| compound | space group | system | method | remark | result |
|---|---|---|---|---|---|
| Ca4AlGa3O10 | C2 | - | MACE-MPA-0+D3(BJ) (machine-learned potential) | - | polycrystalline transverse sound velocity 3.979 km/s; Debye temperature ΘD from the average sound velocity 577.6 K |
| orthorhombic barium rhodium germanide BaRh3Ge2 | Imma | V_Rh^{×} (site 1 of 2), 36-atom supercell, elemental reference states | GGA-PBEsol | doubtful | E_f 1.26 eV |
| In2Ga5Sb7 | P1 | neutral Ga vacancy (site 5 of 5), 28-atom cell | WC | - | calculated energy gap between occupied and unoccupied states 0.000 eV |
| BeZn3SeS3 | R3m | - | HSE06 | - | calculated energy gap 3.48 eV |